At the PET-OMat-S (machine-learned potential) level, rhombohedral ordered Mg1.5Zn0.5SiS4 (R-3m, no. 166) shows a S-wave velocity of the polycrystalline material of 3.815 km s⁻¹ and a Debye temperature derived from elastic moduli of 474.9 K.
According to EAM (force field), monoclinic FePtNi10 (C2/m, no. 12) has a S-wave velocity of the polycrystalline material of 2.712 km s⁻¹ and a Debye temperature derived from elastic moduli of 406.1 K.